[PBEsol ΔSCF on r²SCAN+rVV10 geometries] hydroxylated α-Al2O3(0001) termination with 15.3 μ-OH/nm², surface Al atom (bonded to 5 O; 1.4 Å below the adsorbate-free surface's top heavy atom) beside intact adsorbed NbCl5, areal coverage of 0.73 per square nanometer (remark: its lab check passed, but had no case like this; its calibration, in a metal, may not carry over; a bond of the surface opens): binding energy E_b of the aluminum 2p3/2 level with respect to the vacuum level of the surface without adsorbates (calibrated to one measured line) = 77.72 eV
[PBEsol ΔSCF on r²SCAN+rVV10 geometries] clean monoclinic HfO2(001) slab, Al atom (in C4H10AlO; bonded to O and C, and to 2 O of the surface) of reacted AlMe2(OiPr) (split into C4H10AlO (on Hf and O) and CH3 (on Hf)), areal coverage of 0.95 per square nanometer (remark: its lab check passed, but had no case like this; the surface is metastable, as it has a lower form; its calibration, in a metal, may not carry over; other products may be lower): binding energy E_b of the aluminum 2p3/2 level with respect to the vacuum level of the surface without adsorbates (calibrated to one measured line) = 79.08 eV